Simulation summary

OFR2 predicts that NiCo2Ge2 (space group No. 156) has a computed energy band gap of 0.00 eV.